First-principles data

MoSi2 (molybdenum disilicide) [I4/mmm, #139], decohesion at a (001) layer of palladium atoms substituting for molybdenum, C11b structure with 2.44 Pd atoms per nm² (equivalently 1 per 4 2D primitive cells), neutral cell, separation between planes 1.33 Å apart, both cleavage faces terminated by Si
functional: r²SCAN+rVV10 on r²SCAN geometries
remark: not checked against measurements
change in the work of rigid separation from the pure host value, per palladium atom: -1.88 eV
rigid-block cohesive strength estimated at the separation of maximum traction in r2SCAN: 32.7 GPa
estimated change in peak cohesive stress (σ_max − σ_max,pure)/σ_max,pure at the r2SCAN peak-traction opening: -10.1 %